Calculated properties

r²SCAN run on Tl3NbSe4 (space group I-43m) finished: m_e* = 1.20 m₀
LDA run on LiMg2Ga (space group Fm-3m), neutral antisite Li on the Ga sublattice, 32 atoms per supercell finished: average outward displacement of the defect's nearest neighbors = -0.024 angstrom, largest displacement magnitude among host-lattice atoms = 0.024 angstrom
revPBE run on HInO2 (space group Pmn21), (100) surface, 8.2 Å film finished: ionization energy = 5.97 eV
GGA-PBEsol run on ZrTiSe4, Al atom occupying a Ti lattice site in a sheet, with 16.7% aluminum and +0.5% equibiaxial strain in the sheet plane finished: out-of-plane distance between the outermost atoms = 3.214 angstrom, average distance from the dopant site to its 6 nearest neighbors = 2.583 angstrom, relative change in area per atom = 0.000 %
GGA-PBEsol run on delafossite AgInO2 (space group R-3m), (11-20) surface, 9.9 Å film finished: specific surface energy = 0.94 J/m^2
HSEsol run on C (space group Fmmm), neutral H interstitial, 24 atoms per supercell finished: calculated energy gap between occupied and unoccupied states = 0.000 eV, max. atomic spin moment m_s = 0.133 Bohr magnetons
GGA-PBE run on MnTaO4 (space group C2/m) finished: Mn–neighbour distance averaged over the 6 closest atoms = 2.045 angstrom
GGA-PBEsol run on cuprite-type Ag2O, F atom occupying an O lattice site, 1 out of 8 finished: a = 4.752 angstrom, average distance from the dopant site to its 4 nearest neighbors = 2.198 angstrom, volume change per atom = 3.124 %